{"formula": "amorphous Co47Fe30P23", "xc": "DFT (r2SCAN)", "remark": "a learned potential made the glass", "specific heat capacity in the harmonic approximation at 100 K [J/(g K)]": 0.242, "specific heat capacity in the harmonic approximation at 150 K [J/(g K)]": 0.335, "specific heat capacity in the harmonic approximation at 200 K [J/(g K)]": 0.387, "specific heat capacity in the harmonic approximation at 250 K [J/(g K)]": 0.416, "specific heat capacity in the harmonic approximation at 300 K [J/(g K)]": 0.435, "specific heat capacity in the harmonic approximation at 400 K [J/(g K)]": 0.455}
{"formula": "Te-Ge-In glass (17 at.% Ge and 12 at.% In, balance Te)", "xc": "r2SCAN+rVV10", "remark": "a learned potential made the glass", "specific heat capacity in the harmonic approximation at 500 K [J/(g K)]": 0.212, "specific heat capacity in the harmonic approximation at 600 K [J/(g K)]": 0.212}
{"formula": "Te-Si glass (19 at.% Si, balance Te)", "xc": "r2SCAN+rVV10", "remark": "a learned potential made the glass", "specific heat capacity in the harmonic approximation at 100 K [J/(g K)]": 0.170, "specific heat capacity in the harmonic approximation at 150 K [J/(g K)]": 0.193, "specific heat capacity in the harmonic approximation at 200 K [J/(g K)]": 0.206, "specific heat capacity in the harmonic approximation at 250 K [J/(g K)]": 0.213, "specific heat capacity in the harmonic approximation at 300 K [J/(g K)]": 0.218, "specific heat capacity in the harmonic approximation at 400 K [J/(g K)]": 0.222}
{"formula": "IZO glass (In:Zn = 50:50)", "xc": "r2SCAN+rVV10", "remark": "a learned potential made the glass", "specific heat capacity in the harmonic approximation at 500 K [J/(g K)]": 0.468, "specific heat capacity in the harmonic approximation at 600 K [J/(g K)]": 0.480}
{"formula": "tantalum barium germanium silicon oxide glass (Ta0.55Ba0.19Ge0.15Si0.11O2.085)", "xc": "r2SCAN+rVV10", "remark": "a learned potential made the glass", "specific heat capacity in the harmonic approximation at 100 K [J/(g K)]": 0.150, "specific heat capacity in the harmonic approximation at 150 K [J/(g K)]": 0.213, "specific heat capacity in the harmonic approximation at 200 K [J/(g K)]": 0.260, "specific heat capacity in the harmonic approximation at 250 K [J/(g K)]": 0.297, "specific heat capacity in the harmonic approximation at 300 K [J/(g K)]": 0.326, "specific heat capacity in the harmonic approximation at 400 K [J/(g K)]": 0.365}
{"formula": "Se-Sb glass (9 at.% Sb, balance Se)", "xc": "r2SCAN+rVV10", "remark": "a learned potential made the glass", "specific heat capacity in the harmonic approximation at 500 K [J/(g K)]": 0.296, "specific heat capacity in the harmonic approximation at 600 K [J/(g K)]": 0.298}
{"formula": "C-B-N glass (30 at.% B and 14 at.% N, balance C, mass density 2.801 g cm⁻³)", "xc": "r2SCAN+rVV10", "remark": "a learned potential made the glass", "specific heat capacity in the harmonic approximation at 500 K [J/(g K)]": 1.34, "specific heat capacity in the harmonic approximation at 600 K [J/(g K)]": 1.50}
{"formula": "amorphous Cu64La23Al13", "xc": "DFT (r2SCAN)", "remark": "a learned potential made the glass", "specific heat capacity in the harmonic approximation at 500 K [J/(g K)]": 0.322, "specific heat capacity in the harmonic approximation at 600 K [J/(g K)]": 0.324}
{"formula": "Se-Te-Si-Sb glass (27 at.% Te, 22 at.% Si and 12 at.% Sb, balance Se)", "xc": "r2SCAN+rVV10", "remark": "a learned potential made the glass", "specific heat capacity in the harmonic approximation at 500 K [J/(g K)]": 0.281, "specific heat capacity in the harmonic approximation at 600 K [J/(g K)]": 0.284}
{"formula": "34.9In2O3-23.8Ga2O3-41.3ZrO2 glass (mol%)", "xc": "r2SCAN+rVV10", "remark": "a learned potential made the glass", "specific heat capacity in the harmonic approximation at 500 K [J/(g K)]": 0.487, "specific heat capacity in the harmonic approximation at 600 K [J/(g K)]": 0.502}
{"formula": "Fe-B-Mo glass (28 at.% B and 13 at.% Mo, balance Fe)", "xc": "DFT (r2SCAN)", "remark": "a learned potential made the glass", "specific heat capacity in the harmonic approximation at 500 K [J/(g K)]": 0.479, "specific heat capacity in the harmonic approximation at 600 K [J/(g K)]": 0.489}